Task: estimate the r2SCAN+rVV10 result for MoO2Cl2 adsorbed on a full inhibitor layer of butanoic acid (bound by nPrCOOH → C4H7O2* + ½ H2; 5.6 per nm²), less one molecule per cell, on clean TiN(100) surface (surface cell area 1.78 nm²) (remark: not checked against measurements; it binds more strongly between the inhibitors; the adsorbed precursor is ionized, so this holds only at about one per cell).
Answer: E_ads of the molecule (negative = bound) -0.79 eV

Q: What does rev-vdW-DF2//r2SCAN+rVV10 give for tetrakis(dimethylamido)hafnium adsorbed on a full inhibitor layer of phenol (bound by phenol → C6H5O* + ½ H2; 2.7 per nm²) on clean (110) surface of tungsten (surface cell area 1.48 nm²) (remark: not checked against measurements)?
A: The E_ads of the molecule (negative = bound) is -0.85 eV.

Q: What does RPBE//r2SCAN+rVV10 give for H2 adsorbed on a full inhibitor layer of pivalic acid (bound by tBuCOOH → C5H9O2* + ½ H2; 3.8 per nm²) on clean (0001) surface of ruthenium (surface cell area 1.57 nm²) (remark: r2SCAN+rVV10 missed its lab check on layers' densities and losses; a bond of the adsorbed molecule is much longer than in the gas)?
A: The E_ads of the molecule (negative = bound) is -0.14 eV.

Q: What does optB88-vdW//r2SCAN+rVV10 give for MoO2Cl2 adsorbed on a full inhibitor layer of aniline (bound by aniline → C6H6N* + H*; 1.7 per nm²), less one molecule per cell, on clean amorphous HfO₂ (surface cell area 1.19 nm²) (remark: not checked against measurements; one patch of a glass that a learned potential made; the reference layer relaxed to a lower form)?
A: The E_ads of the molecule (negative = bound) is -1.92 eV.

Q: What does r2SCAN+rVV10 give for (benzene)(1,3-cyclohexadiene)ruthenium adsorbed on a full inhibitor layer of butanethiol (bound by BuSH → C4H9S* + ½ H2; 6.1 per nm²), less one molecule per cell, on clean (111) surface of copper (surface cell area 1.48 nm²) (remark: not checked against measurements)?
A: The E_ads of the molecule (negative = bound) is -0.61 eV.

Task: estimate the ωB97M-V//r2SCAN+rVV10 result for GaCl3 adsorbed on a full inhibitor layer of aniline (bound by aniline + OH* → C6H6N* + H2O; 4.5 per nm²), less one molecule per cell, on amorphous Al₂O₃ surface bearing 7.2 OH groups per nm² (surface cell area 1.11 nm²) (remark: not checked against measurements; it binds more strongly between the inhibitors; one patch of a glass that a learned potential made; the slab has a lower form).
Answer: E_ads of the molecule (negative = bound) -1.28 eV

Task: estimate the rev-vdW-DF2//r2SCAN+rVV10 result for pentakis(dimethylamido)tantalum adsorbed on non-crystalline RuO₂ skin on Ru(0001) carrying 3.8 OH groups per nm² (native oxide of ruthenium, modelled) (surface cell area 1.57 nm²) (remark: not checked against measurements; its electronic state is in doubt; one patch of a glass that a learned potential made).
Answer: E_ads of the molecule (negative = bound) -2.03 eV

Q: What does rev-vdW-DF2//r2SCAN+rVV10 give for hydridodimethylaluminium adsorbed on a full inhibitor layer of (dimethylamino)trimethylsilane (bound by SiMe3(NMe2) + H* → SiC3H9* + C2H7N; 2.8 per nm²), less one molecule per cell, on amorphous SiO₂ surface bearing 4.1 OH groups per nm² (surface cell area 1.45 nm²) (remark: not checked against measurements; one patch of a glass that a learned potential made; the slab has a lower form)?
A: The E_ads of the molecule (negative = bound) is -0.83 eV.

Task: estimate the optB88-vdW//r2SCAN+rVV10 result for H2 adsorbed on β-Si3N4(0001) with 6.0 OH and 6.0 NH per nm², carrying the product of O-H* + Ru(cymene)(chd) → O-Ru(cymene)(chd·H)* (1.50 nm² cell) (remark: not checked against measurements; the slab has a lower form).
Answer: E_ads of the molecule (negative = bound) -0.13 eV